First-principles data

## •Si≡Si_2O defect in the near-interface region of HfO₂/SiO₂ on (001)-oriented Si (structural model 2), 0.5 Å into the Si from interface 1, the upper (001) face of Si against SiO2, total charge 0, reaction: Si• + NH3 → Si-NH2 + H
LC-ωPBE results
remark: one path at one site in one model; the bonds that change differ from those named; the released atom ends up bonded, not free; not checked against measurements
E_TS − E(DB⁰) − E(NH₃, gas): 0.21 eV
ΔE_FS vs. DB⁰ + NH₃(g): -1.54 eV